Simulation summary

transition-state theory on r²SCAN+rVV10 (no better than guessing on published processes) gives the initial uptake of tetraisopropoxohafnium with no inhibitor on bare Cu(111) versus amorphous Al2O3 with 7.2 OH per nm² (precursor at 10 Pa) (remark: this method missed its lab check on sticking probabilities; first steps on ideal surfaces, not a film's selectivity; one patch of a glass that a learned potential made; the slab has a lower form; this approach missed its lab check on selectivity; uptake on Al2O3 may be too high; uptake on Cu(111) may be too high) a log10 of the uptake rate on Cu(111) over that on Al2O3 (350 °C) of 0.0.